Simulation summary

crystal & system & method & remark & result \\
\hline
gaseous IrMe & name: methyliridium & ωB97M-V//ωB97X-D3(BJ) & - & cation energy change on optimisation from the neutral molecule's geometry -0.01 eV; ΔE$_{relax}$ (anion, neutral geometry → anion geometry) -0.02 eV \\
gaseous GaCl3(OH2) & name: aquatrichlorogallium & ωB97M-V//ωB97X-D3(BJ) & - & cation energy change on optimisation from the neutral molecule's geometry -0.91 eV; anion relaxation energy, E(relaxed) − E(at neutral geometry), for an anion in loosely bound fragments -1.37 eV \\
gaseous NH2 & name: amino radical & ωB97M-V//ωB97X-D3(BJ) & - & cation energy change on optimisation from the neutral molecule's geometry -0.90 eV; ΔE$_{relax}$ (anion, neutral geometry → anion geometry) 0.00 eV \\
gaseous Si(NMe2)4 & name: tetrakis(dimethylamino)silane & ωB97M-V//ωB97X-D3(BJ) & - & cation energy change on optimisation from the neutral molecule's geometry -0.49 eV \\
gaseous SiCl2(OSiH3) & name: dichloro(siloxo)silicon & ωB97M-V//ωB97X-D3(BJ) & - & cation energy change on optimisation from the neutral molecule's geometry -1.57 eV; ΔE$_{relax}$ (anion, neutral geometry → anion geometry) -1.14 eV \\
gaseous RuO2I & name: iododioxoruthenium & ωB97M-V//ωB97X-D3(BJ) & a ground state's spin is unsure & cation energy change on optimisation from the neutral molecule's geometry -0.02 eV \\
gaseous SiF3(O2CH) & name: trifluoro(formato)silane & ωB97M-V//ωB97X-D3(BJ) & - & cation energy change on optimisation from the neutral molecule's geometry -0.65 eV \\
gaseous SnI4 & name: tin tetraiodide & ωB97M-V//ωB97X-D3(BJ) & - & cation energy change on optimisation from the neutral molecule's geometry -0.66 eV; ΔE$_{relax}$ (anion, neutral geometry → anion geometry) -0.92 eV \\